Computed values

harmonic transition-state theory on r2SCAN+rVV10//rev-vdW-DF2 run on the reaction SiHCl3* → SiCl3* + H* on Co/Si-terminated CoSi(100) precovered with 20.5 Co per nm², 1.17 nm² cell (remark: the same calculation in rev-vdW-DF2 missed its lab check on clean surfaces' barriers; the energy of spin polarization is rev-vdW-DF2's; it may split as it lands; the path may rise further; only an estimate, as no saddle converged; the slab's lower magnetic state isn't used; may be too fast, as any rise to the separated fragments isn't counted; further bonds break past the saddle) finished: log10 of the forward rate constant in s⁻¹ (200 °C) = 10.2, log10 of the forward rate constant in s⁻¹ (300 °C) = 10.5, log10 of the forward rate constant in s⁻¹ (400 °C) = 10.7
HSE run on AlN, complex of substitutional yttrium on the aluminum site and a nitrogen vacancy, most favourable atomic arrangement for each defect charge (remark: not checked against measurements) finished: change in formation energy at a hydrostatic volume change of -1.5% (charge 0) = 190 meV, change in formation energy at a hydrostatic volume change of +1.5% (charge 0) = -193 meV, change in formation energy at -2% biaxial strain in the (001) plane (charge 0) = 328 meV, change in formation energy at +2% biaxial strain in the (001) plane (charge 0) = -390 meV, change in formation energy at -1% strain under uniaxial stress along [100] in the most favourable orientation (charge 0) = 11 meV, change in formation energy at +1% strain under uniaxial stress along [100] in the most favourable orientation (charge 0) = -91 meV
rev-vdW-DF2 run on hydroxylated α-Al2O3(0001) surface with 15.3 bridging OH groups per nm², band of the bend of OH bonded to two Al (the 2nd highest in wavenumber of 3 such; 5 modes per cell) at the reacting site after the step O-H* + (O)2MoF4* → (O)3MoF3* + HF (earlier: MoF6 binds at O-H and loses F as HF, then the grafted group loses F as HF to another O-H), 1.4 nm² per periodic cell (remark: not checked against measurements; the product may have lower forms) finished: infrared intensity (per cell, field normal to the surface) = 62 km/mol
PBEsol on HSE06 geometries run on diamond cubic Si in Fd-3m, Au on Si's site next to Se on Si's site, charge +1, spin 1, about C3v symmetry (remark: the ground state is unsure) finished: net spin on all the Au atoms = 0.31 electrons, net spin on all the Se atoms = 0.02 electrons, net spin on all the Si atoms = 1.67 electrons
HSE06-D3(BJ)//r2SCAN+rVV10 with a ωB97M-V cluster correction run on F/Ge(100)-(2×1) with F-Ge-Ge-F dimers, etch step (*Ge)2(*GeF)GeF + H2O(g) + H2O(g) → (*Ge)2(*GeF)Ge(OH) + HF(g) + H2O(g) (H2O replacing F, with a second H2O as the proton's relay), A_cell = 1.28 nm² (remark: not checked against measurements) finished: co-adsorption energy of both molecules before reaction (negative if bound) = -1.36 eV, reaction energy (from the separated reactants to the separated products) = 0.16 eV, reaction energy (from the separated reactants to the adsorbed products, before desorption) = -1.12 eV, desorption energy of both gaseous products = 1.28 eV
B2GP-PLYP-D3(BJ)//ωB97X-D3(BJ) run on gas-phase dissociation MoO2(NH2)(iPr-amd) → MoO(NH2)(iPr-amd) + O, iPr-amd: N,N'-diisopropylacetamidinato (remark: not checked against measurements) finished: bond dissociation energy at 0 K = 6.07 eV
RPBE//rev-vdW-DF2 run on NH3 adsorbed on the (0001) surface of Ru precovered with 3.1 Me-amd per nm², 1.59 nm² cell, Me-amd: N,N'-dimethylacetamidinate (remark: the same calculation in rev-vdW-DF2 missed its lab check on clean surfaces; the clean surface's cell may differ in width) finished: change in adsorption energy from the clean surface (positive if weaker) = 1.07 eV
r2SCAN+rVV10 run on GaN(0001) at θ(F) = 0.75 ML with respect to top-layer Ga, with 3.8 × 10¹⁴ HF cm⁻² adsorbed, 1.05 nm² slab cell (remark: a rebuilt layer, which a real surface needn't reach; from a provisional projection; the polar slab has an unscreened field) finished: mean ICOHP of the intact back bonds to F, N before the modification (surface Ga bonded to 1 F of the added atoms) = -5.26 eV, mean ICOHP of the intact back bonds to F, N after the modification (surface Ga bonded to 1 F of the added atoms) = -5.06 eV
LC-ωPBE-D3(BJ)/SMD//B3LYP-D4 run on aqueous oxidation of the Ge-Si bond in Ge(OH)3-SiH3, a cluster model of SiGe, by peracetic acid with HF, 3 extra waters included explicitly, relative to the preassociated etchant at 1 M, multistep oxidation path (remark: this method missed its lab check) finished: Gibbs energy of the reactant complex relative to the separated reactants (25 °C) = 20.8 kJ/mol, Gibbs energy of the first transition state relative to the separated reactants (Ge-F forms, 25 °C) = 55.8 kJ/mol, Gibbs energy of the first intermediate relative to the separated reactants (adduct, 25 °C) = 37.6 kJ/mol, Gibbs energy of the second transition state relative to the separated reactants (Si-F forms and Ge-F breaks, 25 °C) = 65.1 kJ/mol, Gibbs energy of the second intermediate relative to the separated reactants (with the bond whole, 25 °C) = 50.9 kJ/mol, Gibbs energy of the third intermediate relative to the separated reactants (with the bond whole, 25 °C) = 48.3 kJ/mol
HSE06 on r2SCAN geometries run on SiC in P6_3mc, hexagonal, C interstitial at a threading edge dislocation, polytype 4H, 1/3⟨11-20⟩(1-100) slip system, ξ = [0001], minimum-energy core among those found, linear defect density of 1 per 10.1 Å (remark: the same calculation in r2SCAN missed its lab check in Si; may not be converged with the cell's size; a better reconstructed core would probably bind less; may include the metastable core's own relaxation) finished: binding energy to the dislocation (positive if they attract, charge 0) = 8.64 eV, binding energy to the dislocation (positive if they attract, charge +1) = 8.24 eV
r2SCAN+rVV10 run on clean Pt(111) surface, C atom (in CO; bonded to O, and to 3 Pt of the surface) of the adsorbed product of the step W(CO)6 → W(CO)5* + CO*, surface coverage 0.94 nm⁻² (remark: the program warned about the relaxation's electronic state; the product may have lower forms) finished: bond length C-O = 1.18 Å, shortest bond length C-Pt (to the surface) = 2.08 Å, longest bond length C-Pt (to the surface) = 2.10 Å, height above the adsorbate-free surface's top heavy atom = 1.4 Å
HSE06 on r2SCAN+rVV10 geometries run on AlN (wurtzite), Hf content 6.25% of cation sites, compensating cation vacancies 2.08% of cation sites, uniform switching path through layered-hexagonal, (0001) film, ε_biax = +3%, one quasirandom Al44Hf3N48 cell (remark: not checked against measurements) finished: switching barrier = 164.3 meV per formula unit